DFT results

Sn2GeSe3 in P3m1, (11-20) surface plane, 4.1 Å thick film by HSE06 → ionization energy 5.1 eV
Cd2HgSSe2 in P3m1, As_Se (next to 1 Cd and 3 Hg), 1 out of 8 by GAM (remark: doubtful: the moment doesn't fit the electron count, so bands are partly filled on this k-mesh) → total magnetic moment per cell 0.555 μ_B, largest atomic spin magnetic moment 0.108 μ_B
BaLa3 in P4/mmm, (110) surface plane, 13.1 Å thick film by HSE06 → N(E) within ~0.2 eV of E_F 1.451 states/eV per atom
Fe6Ga2Al in C2/m, (100) surface plane, 3.9 Å thick film by r2SCAN (remark: doubtful: the cells may differ in a second way, such as a distortion that only some of them made, so their differences needn't come from the stated change) → net magnetic moment μ 1.9 μ_B/atom
Co6Pd in I4/mmm, (100) surface plane, 6.3 Å thick film by r²SCAN+rVV10 → N(E) within ~0.2 eV of E_F 0.889 states/eV per atom, spin polarisation in the vicinity of the Fermi level -71.06 %, largest atomic spin magnetic moment 2.127 μ_B
BeCu3S4 in P-43m by PBEsol → N(E) within ~0.4 eV of E_F 0.586 states/eV per atom, enthalpy of mixing ΔH_mix from the F-43m end members BeS and CuS 28.00 meV atom⁻¹
V2MoMn in F-43m, (110) surface, 6.2 Å film by PBEsol → calculated band gap 0.0 eV
MgHf4N5, (001) film, about 9 Å thick ({100} on the underlying cubic axes), with Cd for the outermost Mg by r2SCAN → calculated band gap 0.0 eV